Calculated properties

The reaction C3H9OSi* + H2 → C3H10OSi + H* at a full inhibitor layer of (dimethylamino)trimethylsilane (bound by SiMe3(NMe2) + H* → SiC3H9* + C2H7N; 2.7 per nm²) on a-Al2O3 with an OH site density of 7.2 sites/nm² (1.11 nm² periodic slab model) was studied in r2SCAN+rVV10 (remark: one patch of a glass that a learned potential made; the slab has a lower form), where its H–Al bond length of the newly formed bond in the product equals 1.60 angstrom.